| crystal | method | nearest-neighbor Hf distance at the step foot [angstrom] | absolute value of the Hirshfeld magnetic moment at the step's foot [Bohr magnetons] |
|---|---|---|---|
| a single Zn adatom at an A step (with a square microfacet) of Hf(0001) | DFT-PBEsol | 2.76 | 0.00 |